First-principles data

| Formula | Symmetry | System | Functional | Remark | Result |
|---|---|---|---|---|---|
| Cu2InAlSe4 | I-4, tetragonal | - | r2SCAN | - | volume 23.1 Å³ per atom |
| Mn2CrO5 | P-1, triclinic | - | HSE06 | - | largest atomic moment 3.22 μB; magnetisation 0.59 T |
| SrGaSn | P63/mmc | (10-14) surface | r2SCAN+rVV10 | - | work function 3.75 eV |
| Ir3Zn | Imm2 | (010) surface | r2SCAN | - | surface energy 2.21 J/m² |
| Y2GaSn(10-1) surface | P21/m, monoclinic | - | r2SCAN | on (10−1), with the saddle 0.45 eV below the gas | barrier to splitting gaseous H2O in r2SCAN 0.00 eV |
| ZnO | - | point defect Li_Zn | r2SCAN, against HSE06's band edges | - | defect's acceptor level, above the valence-band top 0.37 eV; defect's deepest level, from the nearer band edge 0.37 eV |
| Hf2InN | P63/mmc | interstitial H | r2SCAN | - | binding energy of one added H atom -0.13 eV; volume that one added H atom takes up 1.7 Å³; change of the cell's net moment with one H atom added 0.00 μB |
| Sr4Ti4O11 | Amm2, orthorhombic | - | r2SCAN | - | bulk modulus 163 GPa |
| MgGe2Se4 | R3m, rhombohedral | - | r2SCAN+rVV10 | - | energy of formation -0.46 eV per atom |
| La2Fe2P2N | C2/m | - | r2SCAN | - | density 6.31 g/cm³; energy above competing phases 67 meV/atom; cohesive energy 5.22 eV/atom; states at Fermi level 0.46 per eV per atom |
| TbMn2Si2(116) surface | I4/mmm, tetragonal | - | r2SCAN | - | work function 4.04 eV |
| Ba8Zr3Sb4O24 | I4/mmm, tetragonal | - | HSE06 | - | complexity factor of the electrons in HSE06 1.1; electron mass in HSE06, in the lightest direction 0.46 mₑ; electron mass in HSE06, in the heaviest direction 1.16 mₑ; least vertical distance from the electrons' band to the next, near its edge, in HSE06 0.57 eV; assured complexity factor of the electrons in HSE06 1.1; assured density-of-states mass of the electrons in HSE06 0.62 mₑ |